Fe2Co4GaSi (R-3m) by DFT (r2SCAN) -> largest atomic moment 3.00 μB, magnetisation 1.44 T, size of the spin polarisation at Fermi level 100 %, lead of parallel spins over the best other order 181 meV per magnetic atom
(21$\bar{3}$1) Bi1 Li1 Na1 surface (P$\bar{6}$2m) by r2SCAN+rVV10 -> surface energy 0.52 J/m2
(100) KSbO3-type Bi$_3$Ru$_3$O$_{11}$ surface by DFT (r2SCAN) (remark: perhaps lowered by a distortion) -> surface energy 0.90 J/m2
Ta1 W1 (Cmmm) by r2SCAN+rVV10 -> volume 16.6 Å³/atom
Br2 Cl1 Nb1 O1 (C2) by r2SCAN+rVV10 -> calculated band gap 2.50 eV
Ti6PtSb (Pm-3), (211) surface by DFT-PBEsol -> surface energy 2.08 J/m2
LiGaS2 (Pna21) by the study of doping limits (r2SCAN, against HSE06's band edges) -> n-type doping limit below the conduction-band bottom 0.84 eV, p-type doping limit above the valence-band top 0.71 eV
Mg2ZnO3 (P-3m1) by r2SCAN+U, scaled to measurement -> energy of Mn²⁺'s emission from r2SCAN+U 1.75 eV